First-principles data

rhombohedral BaGe7P12 (R-3) was studied in r2SCAN, where its off-diagonal fraction κ_OD/κ_L at 300 K (BTE, r2SCAN) equals 4 %, its anisotropy factor κ_lat(max)/κ_lat(min) at T = 300 K from the BTE with the r2SCAN meta-GGA equals 1.16, its 300 K lattice thermal conductivity (LTC) in the lowest-κ direction from r2SCAN Boltzmann transport calculations equals 3.34 W/m·K, its average phonon linewidth-to-frequency ratio at 300 K from the Boltzmann transport equation with r2SCAN equals 0.8 %, its largest eigenvalue of κ_lat (r2SCAN, phonon BTE, T = 300 K) equals 3.89 W/m·K and its mean free path above which phonons carry half of the heat at 300 K (Boltzmann transport, r²SCAN) equals 47.3 nm. Within r2SCAN, orthorhombic ScSbO4 (Cmmm) is found to have an off-diagonal fraction κ_OD/κ_L at 300 K (BTE, r2SCAN) of 1 %, an anisotropy factor κ_lat(max)/κ_lat(min) at T = 300 K from the BTE with the r2SCAN meta-GGA of 2.60, a 300 K lattice thermal conductivity (LTC) in the lowest-κ direction from r2SCAN Boltzmann transport calculations of 20.30 W/m·K, an average phonon linewidth-to-frequency ratio at 300 K from the Boltzmann transport equation with r2SCAN of 0.9 %, a largest eigenvalue of κ_lat (r2SCAN, phonon BTE, T = 300 K) of 52.79 W/m·K and a mean free path above which phonons carry half of the heat at 300 K (Boltzmann transport, r²SCAN) of 65.3 nm.